Compound & Space group & Case & Functional & Electronic DOS in a window of about ±0.4 eV centered on the Fermi energy [states/eV per atom] \\
\hline
W$_3$Ta$_4$ & R-3m & Ta-site vanadium (next to 5 Ta and 3 W), 1 of 16 replaced & HSE06 & 0.704 \\